Calculated properties

SO₂ (space group Fm-3m) | r2SCAN+rVV10 | total energy with respect to the Aea2 structure 1650 meV/atom